* CuIrSiS4 (space group No. 74): HSE06 theoretical bandgap energy 2.1 eV
* CsHSO4 (space group No. 14): HSE06 theoretical bandgap energy 7.4 eV
* CsNa2SbBr6 (space group R3): HSE06 theoretical bandgap energy 3.9 eV
* Ba3YRhO6 (space group No. 167): HSE06 theoretical bandgap energy 3.9 eV
* Pd2CuAg2 (space group No. 15): r2SCAN theoretical bandgap energy 0.0 eV
* Ba4AuZn3 (space group No. 25): r2SCAN theoretical bandgap energy 0.0 eV
* Tl2MnGeCl6 (space group No. 148): HSE06 theoretical bandgap energy 3.6 eV
* C28H34CuN4O6 (space group No. 2): HSE06 theoretical bandgap energy 3.9 eV
* ordered NiTe0.5Se0.5 (space group No. 160): HSE06 theoretical bandgap energy 0.0 eV
* V7Ga3 (space group No. 12): r2SCAN theoretical bandgap energy 0.0 eV
* CuV2Se4 (space group No. 6): HSE06 theoretical bandgap energy 0.0 eV
* Cr4OF11 (space group No. 3): HSE06 theoretical bandgap energy 2.6 eV
* Rb2LiUSe4 (space group No. 10): HSE06 theoretical bandgap energy 1.8 eV
* C20H15N3O2 (space group No. 2): r2SCAN+rVV10 theoretical bandgap energy 2.5 eV
* Ba5Zn2(BO3)4F2 (space group No. 15): HSE06 theoretical bandgap energy 5.5 eV
* Na2Mn3O7 (space group P-1): HSE06 theoretical bandgap energy 3.4 eV